Simulation summary

According to vdW-DF3-opt1, H5NI2 in Imm2 (remark: without LO-TO splitting) has a top zone-centre optical mode of 3125 1/cm. According to PET-OMat-S (machine-learned potential), CsVSe2 in C2/c (remark: without LO-TO splitting) has a top zone-centre optical mode of 341 1/cm. At the SevenNet-l3i5 (machine-learned potential) level, ZnScTlSSe3 in P1 (remark: without LO-TO splitting) shows a top zone-centre optical mode of 298 1/cm. At the PET-OMat-S (machine-learned potential) level, Cu2CdSiS2Te2 in Fmm2 (remark: without LO-TO splitting) shows a top zone-centre optical mode of 416 1/cm. At the PET-OMat-S (machine-learned potential) level, NaRhTe2 in R3m (remark: without LO-TO splitting) shows a top zone-centre optical mode of 193 1/cm. According to DFT (r2SCAN), Ta4GeSn3 in Cmmm (remark: without LO-TO splitting) has a top zone-centre optical mode of 214 1/cm. At the DFT (r2SCAN) level, LiVCoAl in F-43m (+2.4% biaxial strain parallel to (001)) (remark: without LO-TO splitting) shows a top zone-centre optical mode of 521 1/cm. At the DFT (PBEsol) level, MgHg2Zn3S6 in P3m1 (remark: without LO-TO splitting) shows a top zone-centre optical mode of 380 1/cm. At the PBEsol+D3(BJ) level, SrS3 (strontium trisulfide) in Aea2 (with the lattice vectors of BaS3) (remark: without LO-TO splitting) shows a top zone-centre optical mode of 456 1/cm. At the PET-MAD-S 1.6 (machine-learned potential) level, ordered Cd0.25Zn0.75S0.75Te0.25 in P3m1 (-1.5% [1-100] uniaxial strain) (remark: without LO-TO splitting) shows a top zone-centre optical mode of 335 1/cm. According to DFT (PBEsol), MgHg4Se5 in R3m (on the lattice of MgCd4Se5) (remark: without LO-TO splitting) has a top zone-centre optical mode of 287 1/cm. According to MACE-MPA-0 (machine-learned potential), CaWO3 in R-3c (remark: without LO-TO splitting) has a top zone-centre optical mode of 488 1/cm.